Calculated properties

Hg₂GeO₄ in Fddd, no. 70 | DD-RSH-CAM with spin-orbit coupling | calculated electronic band gap: 3.15 eV